r2SCAN gives Sc₅NbRu₆ (P3̄m1) an rms Fermi velocity of 5.67 10⁵ m/s, an a-axis plasma energy ħω_p of 5.20 eV, a ħω_p,b of 5.20 eV and a c-axis plasma energy ħω_p of 5.70 eV.
r2SCAN gives Th₃Ga₄ (Immm) (remark: the magnetic order is undecided) a net spin moment of 0.14 μB/atom.